Simulation summary

When a Si_As center (site 4 of 4) in GaAlAs2 (P1) (1 in every 16 substituted) is calculated with optB88-vdW, the theoretical widest gap near the Fermi level is 1.079 eV and the theoretical gap between filled and empty levels is 0.000 eV.
We ran RPBE on the (010) surface of PtCuAl (Ima2) (9.8 Å film) and found that its work function is 4.34 eV.
We ran PBEsol on FeSi-type RuSi (001) (P2_13) (t_film = 7.0 Å) and found that its mean distance to the nearest neighbour is 2.411 Å, its distance between the film's outermost nuclei is 5.418 Å and its shortest distance between two atoms is 2.401 Å.
We ran MACE-MPA-0 (machine-learned potential) on bismuth at a substitutional site in hcp Al (P63/mmc, No. 194) (site fraction 1/48) and found that its substitution energy is 1.50 eV.
We ran PBE on a neutral Rb vacancy in RbC2N3 (Pbcm) (24-atom cell, from the pure elements) (remark: doubtful: it includes the strain energy of another functional's geometry) and found that its formation energy is 4.98 eV.
In the lab, Si0.5Ge0.5 (alloy, amorphous) shows an optical gap of 1.45 eV (film, hydrogenated a-Si,Ge:H, about 50 at.% Ge, glow discharge, Tauc plot). We ran HSE06 on zinc-blende SiGe (110) (F-43m) (slab thickness 9.8 Å, H-passivated) and found that its theoretical band gap is 1.73 eV.
When Ta2AsP (010) (Imm2) (t_film = 6.8 Å) is calculated with r2SCAN (remark: doubtful: it includes the strain energy of another functional's geometry), the surface energy is 2.59 J/m2.
We ran PBE+D3(BJ) on As4Sb4Se5STe6 (P-1) and found that its volume is 26.7 Å³/atom.
When an O_N center in Li5NCl2 (R-3m) (1 in every 4 substituted) is calculated with SCAN (remark: doubtful: it includes the strain energy of another functional's geometry), the substitution energy is -1.90 eV.
When TaWO4 (Cmmm) is calculated with SCAN, the density of states within about 0.4 eV of the Fermi level is 0.401 states/eV per atom.
We ran LDA on MoGeSi (100) (I4mm) (t_film = 4.9 Å) and found that its work function is 5.03 eV.
When a Sb_As center (next to 1 Ga and 3 In) in In5GaN3As3 (P31m) (1 in every 9 substituted) is calculated with PBE, the density of states within about 0.4 eV of the Fermi level is 0.238 states/eV per atom.
We ran r2SCAN on a F_O center (site 8 of 10) in Ta3NbO10 (Pm) (10% F doping) (remark: doubtful: the moment doesn't fit the electron count, so bands are partly filled on this k-mesh) and found that its net spin moment of the cell is 0.626 μB and its largest spin moment on one atom is 0.262 μB.
We ran r2SCAN on a V_As^0 center in EuCuAs (P6_3/mmc) (pure-element reservoirs, 24-atom supercell) (remark: doubtful: it includes the strain energy of another functional's geometry) and found that its formation energy is 3.92 eV.
As measured, Sn3N4 (γ, spinel, Fd-3m) has a shear modulus of 64 GPa (nanoindentation). We ran PET-OMat-S (machine-learned potential) on beta-Sn3N4 (P6_3/m) and found that its shear modulus (Hill average) is 29.66 GPa, its Young's modulus (Hill average) is 81.62 GPa, its elastic constant C11 is 148.2 GPa, its elastic constant C12 is 99.39 GPa, its elastic constant C13 is 64.47 GPa and its elastic constant C33 is 240.3 GPa.
When a neutral Mo-on-S antisite in MoSeS (P-3m1) (under +3.6% of biaxial strain in the (0001) plane (on the ordered crystal's own axes), 24-atom cell) is calculated with r2SCANh, the net spin moment of the cell is 2 μB and the largest spin moment on one atom is 1.876 μB.